Simulation summary

L12 Pt3Cu in Pm-3m
functional: r²SCAN
highest zone-center phonon frequency of the computed cell: 223.1 cm⁻¹

LiRh2Si in Immm, No. 71
functional: PET-MAD-S 1.6 (machine-learned potential)
highest zone-center phonon frequency of the computed cell: 503.6 cm⁻¹

tungsten digermanide (WGe2) in P6222, No. 180
functional: SevenNet-0 (machine-learned potential)
highest zone-center phonon frequency of the computed cell: 207.7 cm⁻¹

Be4SO3 in P-43m, No. 215
functional: r²SCAN+D4
highest zone-center phonon frequency of the computed cell: 973.0 cm⁻¹

Li2MnSnSe4 in I-4, +3% biaxial strain in the (001) plane, other dimensions held
functional: SevenNet-l3i5 (machine-learned potential)
highest zone-center phonon frequency of the computed cell: 282.2 cm⁻¹
energy relative to the unstrained structure: 8.735 meV atom⁻¹
mean in-plane stress σ_∥ (positive = tensile): 1.655 GPa

Rb2Na2TiSe4 in C222
functional: PET-MAD-S 1.6 (machine-learned potential)
highest zone-center phonon frequency of the computed cell: 340.2 cm⁻¹

gallium(III) telluride (Ga2Te3) in C2/m, No. 12
functional: r²SCAN+D3(BJ)
highest zone-center phonon frequency of the computed cell: 252.4 cm⁻¹

K2NaIBr2 in Immm, No. 71
functional: HSE06
highest zone-center phonon frequency of the computed cell: 126.8 cm⁻¹
enthalpy of mixing ΔH_mix from the Immm end members K2NaI3 and K2NaBr3: 7.948 meV atom⁻¹